We ran r2SCAN+rVV10//rev-vdW-DF2 on the reaction MoO₂Cl₂* + Zn* → MoO₂Cl* + ZnCl* on Mo(110) precovered with 14.3 Zn per nm² (lateral cell area: 1.12 nm²) (remark: the same calculation in rev-vdW-DF2 missed its lab check on clean surfaces' barriers; the barrier may be too low, as DFT didn't follow the whole path; DFT didn't follow the whole path; the top lies below the separated reactants or products) and found that its Ea relative to separately adsorbed reactants is -0.14 eV.
We ran optB88-vdW//rev-vdW-DF2 on the elementary step cyclo[C(C(C)(CH₂))CCHC(CH₂)CHCH]* + O* -> cyclo[C(C(C)(CH₂))CCC(CH₂)CHCH]* + OH* on the Ru(101̄5) surface (remark: the same calculation in rev-vdW-DF2 missed its lab check; a lower minimum lies just before the saddle) and found that its Ea relative to separately adsorbed reactants is 1.54 eV.
When the reaction Ir(CH2CHCH2)* + H* → Ir* + CH3CHCH2* on Ir(211) is calculated with r2SCAN+rVV10//rev-vdW-DF2 (remark: the same calculation in rev-vdW-DF2 missed its lab check; only an estimate, as no saddle converged), the Ea relative to separately adsorbed reactants is 1.07 eV.